Calculated properties

We ran PBEsol on r2SCAN geometries on the model's 28 Ta atoms bonded to six N in the electrode in a stack of TaN(001)/a-Al$_{2}$O$_{3}$/TaN(001) MIM structure with 4.8 added oxygen atoms per nm² (remark: atoms' shifts narrowly missed their lab check; one small model of the interface; the stack has a lower, rebuilt form) and found that its mean initial-state Ta 4f binding-energy shift (relative to the mean line inside the electrode) is -0.02 eV, its lowest initial-state Ta 4f binding-energy shift (relative to the mean line inside the electrode) is -0.32 eV and its highest initial-state Ta 4f binding-energy shift (relative to the mean line inside the electrode) is 0.48 eV.

We ran DFT (r2SCAN) on an O vacancy near the interface of amorphous ZrO2 on amorphous Al2O3 (0.1 Å into the amorphous Al2O3 from interface 1, at a site bonded to 1 Al + 2 Zr) (remark: one site in one model; one charge is only metastable; the glass itself may hold the carrier; the defect moves or rebonds away from this site; a nearby site is lower; a lower state of another sort isn't counted; the same calculation in HSE06 missed its lab check) and found that its transition level above valence band of amorphous ZrO2 (+1/0) is 4.76 eV.